Computed values

formula	symmetry	case	theory	remark	result
monoclinic P21/c HfO2 co-doped with Si (3.12%) and Ce (3.12%) on the cation sublattice	-	fully relaxed, single Hf30SiCeO64 SQS	LDA	not checked against measurements	mean electronic dielectric constant 5.02
Si(111) with a monolayer of H (one on each outermost Si atom)	-	etch step (*Si)2SiBr2 + HBr(g) → (*Si)SiBr3 + *SiH (HBr breaking the Si-Si back bond; once the site has reacted with 1 HBr), computational cell spanning 1.15 nm² in the surface plane	RPBE//r2SCAN+rVV10	not checked against measurements; other bonds change too	reaction energy from separated reactants to product 1.57 eV
amorphous Ga-Zn oxide (Ga:Zn = 1:5)	-	Zn atom (bonded to 4 O; 3.02 Å from the defect) at an O vacancy holding two H (charge +2; as one H on metal and a hydroxyl; the missing O was bonded to 4 Zn; nearest metals Zn at 1.9 Å, Zn at 2.0 Å, Zn at 2.4 Å, Zn at 2.7 Å and Zn at 3.5 Å)	r2SCAN	such values missed their lab check; a learned potential made the glass	⁶⁷Zn C_Q 17.4 MHz; electric-field-gradient (EFG) asymmetry η 0.37
Al<sub>7</sub>BN<sub>8</sub>	Cm, no. 8	erbium incorporated on the boron sublattice, alloy with an ordered atomic arrangement	r2SCAN with HSE06 band edges	the carriers may be the host's own; a charge may not be stable; a further charge may be stable	lowest stable charge state 0.00 e
TiTaN2	#141	one excess Ag atom, ordered alloy, substitutional on the N sublattice via kick-out of the host N	r2SCAN	-	partial charge on silver from Bader analysis -0.62 e; magnetic moment on the Ag atom 0 μ_B; defect relaxation volume 27.9 Å³; shortest Ag-N interatomic distance 1.98 Å; shortest Ag-Ta interatomic distance 2.41 Å; shortest Ag-Ti interatomic distance 2.46 Å
bare, unpassivated (100) TiN	-	N atom (in C4H13N2Si; bonded to 2 C and Si) of the adsorbed product of the step SiH(NMe2)3 → SiH(NMe2)2* + NMe2*, surface coverage 0.86 nm⁻²	r2SCAN ΔSCF on r2SCAN+rVV10 geometries	not checked against measurements; the program warned about the relaxation's electronic state; the product may have lower forms; the hole is probably overscreened in this small cell	work-function-corrected N 1s BE shift (adsorbate-free surface Φ added) relative to N coordinated to 2 C and one Si in tris(dimethylamino)silane (TDMAS) vapor -1.99 eV; final-state (screening) part of the N 1s shift (relative to N bonded to 2 C and Si in gaseous SiH(NMe2)3, after adding the adsorbate-free surface's work function) -1.65 eV
an N dangling bond (backed by two Si) with added H near the interface of Si3N4 on the polar faces of Al0.25Ga0.75N	-	5.3 Å into the amorphous Si3N4 from interface 1, the metal face, (0001), of Al0.25Ga0.75N against Si3N4	HSE06	one site in one model; a lower structure may be missing; not checked against measurements	E_b vs. free H atom (E_F = E_v + E_g/2 in Al0.25Ga0.75N, > 0 if bound) 4.32 eV; hydrogen binding energy referenced to the isolated atom in the n-type limit (Fermi energy at the CBM of Al0.25Ga0.75N, positive if favorable) 2.81 eV
α-AlF3(11-20)	-	ligand transfer F* + SiHCl(CH3)2 → Cl* + SiHF(CH3)2, which hands Cl to a top Al atom (originally bonded to 5 F), 1.39 nm² cell	RPBE//r2SCAN+rVV10	not checked against measurements	E_ads of the reactant prior to reaction (more negative = stronger binding) -0.14 eV; final-state energy before desorption, relative to the separated reactants 0.22 eV
a-HfO2 with OH coverage of 6.7 nm⁻²	-	Cl atom (bonded to Nb, and to Hf of the surface) of intact adsorbed NbCl5, surface coverage 0.84 nm⁻²	r2SCAN ΔSCF on r2SCAN+rVV10 geometries	its lab check passed, but had no case like this; one small patch, and a learned potential made the glass; a bond of the surface opens	Cl 2p3/2 binding energy (referenced to the vacuum level of the adsorbate-free surface, calibrated to one measured line) 203.17 eV
3C-SiC (F-43m) containing 3.0×10²¹ cm⁻³ of substitutional In_C (6.25% of the C sublattice)	-	neutral dopants in a periodic supercell, undoped r2SCAN lattice parameters, without SOC	r2SCAN	not checked against measurements; the conduction band edge is ill-defined	doping-induced shift of the lowest level of the split conduction band edge (minority spin) -0.598 eV; share of the minority-spin CBM spectral weight carried by the lowest split level 26 %; doping-induced shift of the second-lowest level of the split conduction band edge (minority spin) 0.348 eV; host CBM character of the second-lowest CBM-derived minority-spin level 63 %
bare TiO2 anatase (101) surface	-	Cl atom (bonded to 3 F, and to O of the surface) of intact adsorbed ClF3, surface coverage 0.86 nm⁻²	HSE06 ΔSCF on r2SCAN+rVV10 geometries	not checked against measurements; at best metastable, as a reacted form is lower; less sure, as electrons probably drifted into a level that the hole pulls down	ΔE_B(Cl 2p3/2) relative to Cl bound to 3 F in ClF3(g) -2.86 eV
MgZn3Se4	#215	sulfur-for-selenium substitution (S_Se), atomically ordered alloy	r2SCAN	-	sulfur Bader net charge at a total defect charge of 0 -1.14 e